| Formula | Space group | Case | Method | Remark | Result |
|---|---|---|---|---|---|
| wurtzite AlN | P63mc | -3% equibiaxial strain in (11-20) | SevenNet-l3i5+D3(BJ) (machine-learned potential) | - | energy relative to the unstrained cell 21.27 meV/atom; mean in-plane stress, positive in tension -10.64 GPa |
| ZrMoO5 | I4mm | at 8 GPa | PBEsol | doubtful | hole mass (harmonic mean over directions) 1.577 m_e |
| TiMoSi2 | Pmc21 | +1.5% equibiaxial strain in (100) | PBE | - | calculated band gap 0.00 eV |
| body-centered cubic Sr | - | -0.8% equibiaxial strain in (001) | PBEsol | - | density of states within about 0.2 eV of the Fermi level 1.123 states/eV per atom; energy relative to the unstrained cell 0.114 meV/atom; mean in-plane stress, positive in tension -0.048 GPa |